With r²SCAN, we obtain for rhombohedral Ba2Pd6AlB [#166] a Fermi-level DOS projected onto Ba 5d orbitals (per eV per Ba atom) of 0.31, a Fermi-level DOS projected onto Pd 4d orbitals (per eV per Pd atom) of 0.18, a Fermi-level DOS projected onto Al 3p orbitals (per eV per Al atom) of 0.49 and a Fermi-level DOS projected onto B 2p orbitals (per eV per B atom) of 0.91. With r²SCAN, we obtain for tetragonal Y4Rh3Cu [#123] a Fermi-level DOS projected onto Y 4d orbitals (per eV per Y atom) of 0.49, a Fermi-level DOS projected onto Rh 4d orbitals (per eV per Rh atom) of 0.53 and a Fermi-level DOS projected onto Cu 3d orbitals (per eV per Cu atom) of 0.10. Calculations on monoclinic La3Fe2C6 [#11] with r²SCAN yield a Fermi-level DOS projected onto La 5d orbitals (per eV per La atom) of 0.19, a Fermi-level DOS projected onto La 4f orbitals (per eV per La atom) of 0.067, a Fermi-level DOS projected onto Fe 3d orbitals (per eV per Fe atom) of 0.79 and a Fermi-level DOS projected onto C 2p orbitals (per eV per C atom) of 0.077. Calculations on monoclinic Ba2In3Ge2 [#12] with r²SCAN yield a Fermi-level DOS projected onto Ba 5d orbitals (per eV per Ba atom) of 0.41, a Fermi-level DOS projected onto In 5s orbitals (per eV per In atom) of 0.082, a Fermi-level DOS projected onto In 5p orbitals (per eV per In atom) of 0.31, a Fermi-level DOS projected onto Ge 4s orbitals (per eV per Ge atom) of 0.019 and a Fermi-level DOS projected onto Ge 4p orbitals (per eV per Ge atom) of 0.27. With r²SCAN, we obtain for tetragonal Ca4MgAg3 [#123] a Fermi-level DOS projected onto Ca 3d orbitals (per eV per Ca atom) of 0.92 and a Fermi-level DOS projected onto Ag 4d orbitals (per eV per Ag atom) of 0.034. Calculations on trigonal Th2CmO6 [#164] with r²SCAN yield a Fermi-level DOS projected onto Th 6d orbitals (per eV per Th atom) of 0.010, a Fermi-level DOS projected onto Th 5f orbitals (per eV per Th atom) of 0.014, a Cm 6d partial density of states at the Fermi level per eV per Cm atom of 0.027, a Cm 5f partial density of states at the Fermi level per eV per Cm atom of 0.65 and a Fermi-level DOS projected onto O 2p orbitals (per eV per O atom) of 0.16. With r2SCAN+rVV10, we obtain for monoclinic NiCoTe4 [#12] a Fermi-level DOS projected onto Ni 3d orbitals (per eV per Ni atom) of 0.24, a Fermi-level DOS projected onto Co 3d orbitals (per eV per Co atom) of 0.30, a Fermi-level DOS projected onto Te 5s orbitals (per eV per Te atom) of 0.013 and a Fermi-level DOS projected onto Te 5p orbitals (per eV per Te atom) of 0.36. With r²SCAN, we obtain for cubic La5Ru3Al2 [#199] a Fermi-level DOS projected onto La 5d orbitals (per eV per La atom) of 0.56, a Fermi-level DOS projected onto La 4f orbitals (per eV per La atom) of 0.073, a Fermi-level DOS projected onto Ru 4d orbitals (per eV per Ru atom) of 0.42 and a Fermi-level DOS projected onto Al 3p orbitals (per eV per Al atom) of 0.57. With r²SCAN, we obtain for orthorhombic Nb2Zn2Al [#65] a Fermi-level DOS projected onto Nb 4d orbitals (per eV per Nb atom) of 0.93, a Fermi-level DOS projected onto Zn 3d orbitals (per eV per Zn atom) of 0.019 and a Fermi-level DOS projected onto Al 3p orbitals (per eV per Al atom) of 0.12. Calculations on monoclinic Ba3Ce2UN6 [#12] with r²SCAN yield a Fermi-level DOS projected onto Ba 5d orbitals (per eV per Ba atom) of 0.62, a Fermi-level DOS projected onto Ce 5d orbitals (per eV per Ce atom) of 0.15, a Fermi-level DOS projected onto Ce 4f orbitals (per eV per Ce atom) of 0.87, a Fermi-level DOS projected onto U 6d orbitals (per eV per U atom) of 0.058, a Fermi-level DOS projected onto U 5f orbitals (per eV per U atom) of 0.54 and a Fermi-level DOS projected onto N 2p orbitals (per eV per N atom) of 0.015. Calculations on tetragonal Au2AgGe [#123] with r²SCAN yield a Fermi-level DOS projected onto Au 5d orbitals (per eV per Au atom) of 0.087, a Fermi-level DOS projected onto Ag 4d orbitals (per eV per Ag atom) of 0.051, a Fermi-level DOS projected onto Ge 4s orbitals (per eV per Ge atom) of 0.066 and a Fermi-level DOS projected onto Ge 4p orbitals (per eV per Ge atom) of 0.44. Calculations on orthorhombic CeRuAl [#62] with r²SCAN yield a Fermi-level DOS projected onto Ce 5d orbitals (per eV per Ce atom) of 0.50, a Fermi-level DOS projected onto Ce 4f orbitals (per eV per Ce atom) of 1.27, a Fermi-level DOS projected onto Ru 4d orbitals (per eV per Ru atom) of 0.33 and a Fermi-level DOS projected onto Al 3p orbitals (per eV per Al atom) of 0.36. With r²SCAN, we obtain for tetragonal YRhBN [#129] a Fermi-level DOS projected onto Y 4d orbitals (per eV per Y atom) of 0.27, a Fermi-level DOS projected onto Rh 4d orbitals (per eV per Rh atom) of 0.32, a Fermi-level DOS projected onto B 2p orbitals (per eV per B atom) of 0.27 and a Fermi-level DOS projected onto N 2p orbitals (per eV per N atom) of 0.093. With r²SCAN, we obtain for orthorhombic EuPdIn2 [#63] a Fermi-level DOS projected onto Eu 5d orbitals (per eV per Eu atom) of 0.42, a Fermi-level DOS projected onto Eu 4f orbitals (per eV per Eu atom) of 0.75, a Fermi-level DOS projected onto Pd 4d orbitals (per eV per Pd atom) of 0.15, a Fermi-level DOS projected onto In 5s orbitals (per eV per In atom) of 0.057 and a Fermi-level DOS projected onto In 5p orbitals (per eV per In atom) of 0.40. With r²SCAN, we obtain for monoclinic Ti3TaRh [#12] a Fermi-level DOS projected onto Ti 3d orbitals (per eV per Ti atom) of 1.09, a Fermi-level DOS projected onto Ta 5d orbitals (per eV per Ta atom) of 0.83 and a Fermi-level DOS projected onto Rh 4d orbitals (per eV per Rh atom) of 0.30. Calculations on orthorhombic Ni3Sn2 [#62] with r²SCAN yield a Fermi-level DOS projected onto Ni 3d orbitals (per eV per Ni atom) of 0.67, a Fermi-level DOS projected onto Sn 5s orbitals (per eV per Sn atom) of 0.048 and a Fermi-level DOS projected onto Sn 5p orbitals (per eV per Sn atom) of 0.34. Calculations on Mn2Rh5SnB2 [P4/mbm] with r²SCAN yield a Fermi-level DOS projected onto Mn 3d orbitals (per eV per Mn atom) of 0.071, a Fermi-level DOS projected onto Rh 4d orbitals (per eV per Rh atom) of 0.26, a Fermi-level DOS projected onto Sn 5s orbitals (per eV per Sn atom) of 0.002, a Fermi-level DOS projected onto Sn 5p orbitals (per eV per Sn atom) of 0.11 and a Fermi-level DOS projected onto B 2p orbitals (per eV per B atom) of 0.088. With r2SCAN+rVV10, we obtain for triclinic C28H12F2I2N4S12 [#2] a Fermi-level DOS projected onto C 2p orbitals (per eV per C atom) of 0.092, a Fermi-level DOS projected onto H 1s orbitals (per eV per H atom) of 0.001, a Fermi-level DOS projected onto N 2p orbitals (per eV per N atom) of 0.13, a Fermi-level DOS projected onto S 3p orbitals (per eV per S atom) of 0.21, a Fermi-level DOS projected onto I 5p orbitals (per eV per I atom) of 0.034 and a Fermi-level DOS projected onto F 2p orbitals (per eV per F atom) of 0.021. Calculations on hexagonal Co2TiGe [#194] with r²SCAN yield a Fermi-level DOS projected onto Co 3d orbitals (per eV per Co atom) of 0.40, a Fermi-level DOS projected onto Ti 3d orbitals (per eV per Ti atom) of 0.44, a Fermi-level DOS projected onto Ge 4s orbitals (per eV per Ge atom) of 0.008 and a Fermi-level DOS projected onto Ge 4p orbitals (per eV per Ge atom) of 0.16. With r²SCAN, we obtain for triclinic Na2HgCdF8 [#2] a Fermi-level DOS projected onto Hg 5d orbitals (per eV per Hg atom) of 0.36, a Fermi-level DOS projected onto Cd 4d orbitals (per eV per Cd atom) of 0.22 and a Fermi-level DOS projected onto F 2p orbitals (per eV per F atom) of 0.22. With r²SCAN, we obtain for orthorhombic Ca5ScAu6 [#65] a Fermi-level DOS projected onto Ca 3d orbitals (per eV per Ca atom) of 0.55, a Fermi-level DOS projected onto Sc 3d orbitals (per eV per Sc atom) of 1.35 and a Fermi-level DOS projected onto Au 5d orbitals (per eV per Au atom) of 0.059. With r2SCAN+rVV10, we obtain for orthorhombic Nb3WSe2S6 [#44] a Fermi-level DOS projected onto Nb 4d orbitals (per eV per Nb atom) of 0.68, a Fermi-level DOS projected onto W 5d orbitals (per eV per W atom) of 0.60, a Fermi-level DOS projected onto Se 4p orbitals (per eV per Se atom) of 0.090 and a Fermi-level DOS projected onto S 3p orbitals (per eV per S atom) of 0.11. Calculations on cubic LaAg4Au [#216] with r²SCAN yield a Fermi-level DOS projected onto La 5d orbitals (per eV per La atom) of 0.95, a Fermi-level DOS projected onto La 4f orbitals (per eV per La atom) of 0.090, a Fermi-level DOS projected onto Ag 4d orbitals (per eV per Ag atom) of 0.064 and a Fermi-level DOS projected onto Au 5d orbitals (per eV per Au atom) of 0.029. Calculations on hexagonal MnNiAs [#189] with r²SCAN yield a Fermi-level DOS projected onto Mn 3d orbitals (per eV per Mn atom) of 0.31, a Fermi-level DOS projected onto Ni 3d orbitals (per eV per Ni atom) of 0.45, a Fermi-level DOS projected onto As 4s orbitals (per eV per As atom) of 0.024 and a Fermi-level DOS projected onto As 4p orbitals (per eV per As atom) of 0.23. With r²SCAN, we obtain for orthorhombic Tm2Ni2Al [#71] a Fermi-level DOS projected onto Tm 5d orbitals (per eV per Tm atom) of 0.48, a Fermi-level DOS projected onto Ni 3d orbitals (per eV per Ni atom) of 0.43 and a Fermi-level DOS projected onto Al 3p orbitals (per eV per Al atom) of 0.59. Calculations on orthorhombic EuMg3Ge3 [#63] with r²SCAN yield a Fermi-level DOS projected onto Eu 5d orbitals (per eV per Eu atom) of 0.25, a Fermi-level DOS projected onto Eu 4f orbitals (per eV per Eu atom) of 0.26, a Fermi-level DOS projected onto Ge 4s orbitals (per eV per Ge atom) of 0.036 and a Fermi-level DOS projected onto Ge 4p orbitals (per eV per Ge atom) of 0.11. Calculations on tetragonal Zr2PtAu3 [#99] with r²SCAN yield a Fermi-level DOS projected onto Zr 4d orbitals (per eV per Zr atom) of 0.63, a Fermi-level DOS projected onto Pt 5d orbitals (per eV per Pt atom) of 0.094 and a Fermi-level DOS projected onto Au 5d orbitals (per eV per Au atom) of 0.046. Calculations on Nb2CuC MAX phase with r²SCAN yield a Fermi-level DOS projected onto Nb 4d orbitals (per eV per Nb atom) of 0.92, a Fermi-level DOS projected onto Cu 3d orbitals (per eV per Cu atom) of 0.24 and a Fermi-level DOS projected onto C 2p orbitals (per eV per C atom) of 0.12. With r²SCAN, we obtain for orthorhombic Sc4RhAu3 [#47] a Fermi-level DOS projected onto Sc 3d orbitals (per eV per Sc atom) of 0.73, a Fermi-level DOS projected onto Rh 4d orbitals (per eV per Rh atom) of 0.50 and a Fermi-level DOS projected onto Au 5d orbitals (per eV per Au atom) of 0.11. With r²SCAN, we obtain for rhombohedral SrLa2Ir9 [#166] a Fermi-level DOS projected onto Sr 4d orbitals (per eV per Sr atom) of 0.27, a Fermi-level DOS projected onto La 5d orbitals (per eV per La atom) of 0.21, a Fermi-level DOS projected onto La 4f orbitals (per eV per La atom) of 0.049 and a Fermi-level DOS projected onto Ir 5d orbitals (per eV per Ir atom) of 0.85. Calculations on tetragonal CaYSn6 [#123] with r²SCAN yield a Fermi-level DOS projected onto Ca 3d orbitals (per eV per Ca atom) of 0.20, a Fermi-level DOS projected onto Y 4d orbitals (per eV per Y atom) of 0.47, a Fermi-level DOS projected onto Sn 5s orbitals (per eV per Sn atom) of 0.068 and a Fermi-level DOS projected onto Sn 5p orbitals (per eV per Sn atom) of 0.32. Calculations on monoclinic Mn3O(PO4)3 [#11] with r2SCAN+U yield a Fermi-level DOS projected onto Mn 3d orbitals (per eV per Mn atom) of 0.17, a Fermi-level DOS projected onto P 3p orbitals (per eV per P atom) of 0.002 and a Fermi-level DOS projected onto O 2p orbitals (per eV per O atom) of 0.096.